Computed values

Within BEEF-vdW, the Zr3NbC2N2(11-20) surface (R-3m) (slab thickness = 6.4 Å) is found to have a work function of 3.55 eV.
Within hybrid DFT (HSE06), the Cu2InSn(1 0 0) surface (Pmmn) (slab thickness = 4.1 Å) is found to have a work function of 4.37 eV.
Within v2-sregTM, the MgIrAgIn(1 1 0) surface (F-43m) (slab thickness = 6.8 Å) is found to have a work function of 4.40 eV.
Within vdW-DF-C09, the Sc2TaNbGe2(0 0 1) surface (P-4m2) (slab thickness = 7.4 Å) is found to have a work function of 2.14 eV.
the HfCoSi2(1 0 0) surface (Cmcm) (slab thickness = 9.3 Å) was studied in GAM, where its work function equals 4.33 eV.
Within HISS, the Zr2ZnAl(1 0 0) surface (I4/mmm) (slab thickness = 8.6 Å) is found to have a work function of 3.87 eV.
the TiCu3(0001) surface (P63/mmc) (slab thickness = 8.3 Å) was studied in v2-sregTM, where its work function equals 4.57 eV.
Within hybrid DFT (HSE06), the BaLaTe2(11-20) surface (R-3m) (slab thickness = 9.3 Å) is found to have a work function of 2.53 eV.
Within HISS, the Ta4SnC2As(11-20) surface (P-6m2) (slab thickness = 8.1 Å) is found to have a work function of 4.29 eV.
An atomically thin sheet of HfTaSnSe6 (Cm) (layer number N = 1) was studied in r²SCAN+D3(BJ) (remark: doubtful), where its work function equals 5.34 eV.
A (101) film of Mg2HfZn3 (about 12 Å thick ({310} on the underlying cubic axes), with In for the outermost Mg) was studied in HSE12+SOC, where its work function equals 4.34 eV.
the Al2BP2As(11-20) surface (P3m1) (slab thickness = 5.5 Å) was studied in TM, where its work function equals 5.06 eV.